monoclinic hafnium oxide (P2_1/c, No. 14), Cu-Sc pair (Cu_i–Sc_Hf), charge +1, spin 1/2, about C1 symmetry, nucleus: O with 1 Cu at 1.91 Å, 2 Hf at 2.11 to 2.18 Å and 1 Sc at 2.21 Å, 1.91 Å from the atom with the most spin
functional: DD-PBE0 on HSE06 geometries
¹⁷O Fermi contact term: -41.1 MHz
¹⁷O anisotropic hfi parameter (A∥ − a)/2: -16.1 MHz
nuclear quadrupole coupling constant of ¹⁷O: -3.47 MHz
Voronoi spin population of the atom: 0.090 electrons

monoclinic zirconia, H-Ta pair (H_i–Ta_Zr), charge -1, spin 1/2, about C1 symmetry, nucleus: O with 3 Zr at 2.14 to 2.23 Å and 1 Ta at 2.23 Å, 2.23 Å from the atom with the most spin
functional: DD-PBE0 on HSE06 geometries
¹⁷O Fermi contact term: 0.12 MHz
¹⁷O anisotropic hfi parameter (A∥ − a)/2: -3.31 MHz
nuclear quadrupole coupling constant of ¹⁷O: -1.26 MHz
Voronoi spin population of the atom: 0.033 electrons

alpha-alumina, Ga-C pair (GaAl–CAl), charge 0, spin 1/2, about C1 symmetry, nucleus: O with 1 C at 1.39 Å and 3 Al at 1.96 to 2.17 Å, 1.39 Å from the atom with the most spin
functional: DD-PBE0 on HSE06 geometries
remark: this charge is never the stable one
¹⁷O Fermi contact term: -14.8 MHz
¹⁷O anisotropic hfi parameter (A∥ − a)/2: -13.7 MHz
nuclear quadrupole coupling constant of ¹⁷O: -9.13 MHz
Voronoi spin population of the atom: 0.065 electrons

HZO (Pc, No. 7), Cr-on-Hf substitution (CrHf), polar orthorhombic phase, Hf and Zr in alternate (001) planes, charge -1, spin 3/2, about C1 symmetry, nucleus: O with 1 Cr at 2.05 Å, 1 Zr at 2.12 Å and 1 Hf at 2.13 Å, 2.05 Å from the atom with the most spin
functional: DD-PBE0 on HSE06 geometries
¹⁷O Fermi contact term: 3.04 MHz
¹⁷O anisotropic hfi parameter (A∥ − a)/2: 1.34 MHz
Voronoi spin population of the atom: 0.016 electrons

hafnium silicate (I4_1/amd, No. 141), Ti-N pair (TiHf–NO), charge 0, spin 1/2, about Cs symmetry, nucleus: O with 1 Si at 1.63 Å and 2 Hf at 2.11 to 2.28 Å, 2.86 Å from the atom with the most spin, mean of 2 alike
functional: DD-PBE0 on HSE06 geometries
¹⁷O Fermi contact term: -6.27 MHz
¹⁷O anisotropic hfi parameter (A∥ − a)/2: -3.09 MHz
Voronoi spin population of the atom: 0.017 electrons

cubic yttrium oxide (Ia-3, No. 206), Bi-on-Y substitution (BiY), charge -1, spin 1/2, on the Y site with 6 O at a mean 2.28 Å, about C3 symmetry, nucleus: O with 3 Y at 2.19 to 2.28 Å, 2.61 Å from the atom with the most spin, mean of 3 alike
functional: r2SCAN on HSE06 geometries
remark: this charge is never the stable one; in a test radical the isotropic part was over 25% off the all-electron value
¹⁷O Fermi contact term: -34.0 MHz
¹⁷O anisotropic hfi parameter (A∥ − a)/2: -5.67 MHz

argutite (germanium dioxide), Y-on-Ge substitution (YGe), charge 0, spin 1/2, about Cs symmetry, nucleus: O with 3 Ge at 1.88 to 1.93 Å, 2.58 Å from the atom with the most spin, mean of 2 alike
functional: HSE06
¹⁷O Fermi contact term: -7.20 MHz
¹⁷O anisotropic hfi parameter (A∥ − a)/2: -7.85 MHz
nuclear quadrupole coupling constant of ¹⁷O: 7.60 MHz
EFG asymmetry parameter η: 0.13
Voronoi spin population of the atom: 0.041 electrons
l = 0 projected spin population in the atom's PAW sphere: 0.001 electrons

low quartz (silica), Cu-Sn pair (Cu_i–Sn_Si), charge 0, spin 1/2, about C1 symmetry, nucleus: O with 1 Si at 1.61 Å, 1 Cu at 1.97 Å and 1 Sn at 2.10 Å, 2.1 Å from the atom with the most spin
functional: PBEsol on HSE06 geometries
remark: this charge is never the stable one
¹⁷O Fermi contact term: -25.1 MHz
¹⁷O anisotropic hfi parameter (A∥ − a)/2: -2.28 MHz
Voronoi spin population of the atom: 0.014 electrons

bixbyite In2O3 (Ia-3), As on O's site, charge +2, spin 1/2, about C1 symmetry, nucleus: O with 4 In at 2.14 to 2.24 Å, 3.56 Å from the atom with the most spin
functional: PBEsol on HSE06 geometries
remark: this charge is never the stable one
¹⁷O Fermi contact term: -10.2 MHz
¹⁷O anisotropic hfi parameter (A∥ − a)/2: -5.93 MHz
nuclear quadrupole coupling constant of ¹⁷O: 1.48 MHz
Voronoi spin population of the atom: 0.042 electrons

tetragonal SrTiO3 (I4/mcm), Mn on Ti's site, charge -1, spin 2, about C1 symmetry, nucleus: O with 1 Ti at 1.93 Å, 1 Mn at 1.95 Å and 4 Sr at 2.62 to 2.87 Å, 1.95 Å from the atom with the most spin
functional: HSE06
remark: some of the distortion may be the host's own
¹⁷O Fermi contact term: -2.49 MHz
¹⁷O anisotropic hfi parameter (A∥ − a)/2: 0.93 MHz
nuclear quadrupole coupling constant of ¹⁷O: -2.87 MHz
EFG asymmetry parameter η: 0.11
Voronoi spin population of the atom: 0.025 electrons
l = 0 projected spin population in the atom's PAW sphere: 0.001 electrons

anatase TiO2 (I41/amd), Al on Ti's site next to N on O's site, charge +1, spin 1/2, about Cs symmetry, nucleus: O with 3 Ti at 1.92 to 1.99 Å, 3.68 Å from the atom with the most spin, mean of 2 alike
functional: PBEsol on HSE06 geometries
¹⁷O Fermi contact term: -2.36 MHz
¹⁷O anisotropic hfi parameter (A∥ − a)/2: -1.37 MHz
nuclear quadrupole coupling constant of ¹⁷O: -0.83 MHz
Voronoi spin population of the atom: 0.009 electrons

sinoite (disilicon dinitride oxide), C-B pair (CN–BSi), charge -1, spin 1/2, about C1 symmetry, nucleus: O with 1 B at 1.49 Å and 1 Si at 1.59 Å, 2.56 Å from the atom with the most spin
functional: HSE06
¹⁷O Fermi contact term: -14.4 MHz
¹⁷O anisotropic hfi parameter (A∥ − a)/2: -4.55 MHz
nuclear quadrupole coupling constant of ¹⁷O: -6.43 MHz
EFG asymmetry parameter η: 0.17
Voronoi spin population of the atom: 0.028 electrons
l = 0 projected spin population in the atom's PAW sphere: 0.002 electrons

wurtzite ZnO (P63mc), Ir on Zn's site, charge +1, spin 1, about Cs symmetry, nucleus: O with 4 Zn at 1.96 to 1.97 Å, 5.11 Å from the atom with the most spin, mean of 2 alike
functional: DD-PBE0 on HSE06 geometries
¹⁷O Fermi contact term: -2.70 MHz
¹⁷O anisotropic hfi parameter (A∥ − a)/2: -0.46 MHz
nuclear quadrupole coupling constant of ¹⁷O: -0.17 MHz
Voronoi spin population of the atom: 0.005 electrons

magnesium oxide, Pd-on-Mg substitution (PdMg), charge 0, spin 1, about Oh symmetry, nucleus: O with 5 Mg at 2.04 to 2.11 Å and 1 Pd at 2.20 Å, 2.2 Å from the atom with the most spin, mean of 6 alike
functional: r2SCAN on HSE06 geometries
remark: in a test radical the isotropic part was over 25% off the all-electron value
¹⁷O Fermi contact term: -33.6 MHz
¹⁷O anisotropic hfi parameter (A∥ − a)/2: -9.73 MHz

beta-Ga2O3 (C2/m), Fe on Ga's site next to Mg on Ga's site, charge 0, spin 2, on the Ga site with 6 O at a mean 2.00 Å and the Ga site with 6 O at a mean 2.00 Å, about C1 symmetry, nucleus: O with 2 Ga at 1.87 to 1.99 Å and 1 Fe at 1.89 Å, 1.89 Å from the atom with the most spin
functional: r2SCAN on HSE06 geometries
remark: in a test radical the isotropic part was over 25% off the all-electron value
¹⁷O Fermi contact term: -10.7 MHz
¹⁷O anisotropic hfi parameter (A∥ − a)/2: -2.54 MHz

rutile tin(IV) oxide (#136), Sn-site Re, charge +2, spin 1/2, about D2h symmetry, nucleus: O with 1 Re at 1.94 Å and 2 Sn at 2.14 to 2.17 Å, 1.94 Å from the atom with the most spin, mean of 4 alike
functional: HSE06
¹⁷O Fermi contact term: -0.44 MHz
¹⁷O anisotropic hfi parameter (A∥ − a)/2: -5.84 MHz
nuclear quadrupole coupling constant of ¹⁷O: 3.44 MHz
EFG asymmetry parameter η: 0.46
Voronoi spin population of the atom: 0.035 electrons
Np↑ − Np↓ in the atom's PAW sphere: 0.004 electrons

IGZO (P2/m, No. 10), N-N pair (NO–NO), Ga and Zn ordered in rows, charge +1, spin 1/2, on the O site with 2 Ga and 2 Zn at a mean 1.99 Å and the O site with 2 Ga and 2 Zn at a mean 1.99 Å, about C2h symmetry, nucleus: O with 2 Ga at 1.87 to 1.93 Å and 2 Zn at 1.98 to 2.25 Å, 2.83 Å from the atom with the most spin, mean of 4 alike
functional: HSE06
¹⁷O Fermi contact term: 2.33 MHz
¹⁷O anisotropic hfi parameter (A∥ − a)/2: -1.68 MHz
nuclear quadrupole coupling constant of ¹⁷O: -4.20 MHz
EFG asymmetry parameter η: 0.87
Voronoi spin population of the atom: 0.007 electrons
Np↑ − Np↓ in the atom's PAW sphere: 0.006 electrons

hexagonal lanthanum oxide, F-Al pair (FO–AlLa), charge 0, spin 1/2, on the O site with 6 La at a mean 2.73 Å, about C1 symmetry, nucleus: O with 4 La at 2.33 to 2.39 Å, 2.39 Å from the atom with the most spin
functional: DD-PBE0 on HSE06 geometries
remark: the cell is far too small for this state
¹⁷O Fermi contact term: -1.92 MHz
¹⁷O anisotropic hfi parameter (A∥ − a)/2: -3.94 MHz
nuclear quadrupole coupling constant of ¹⁷O: 0.88 MHz
Voronoi spin population of the atom: 0.074 electrons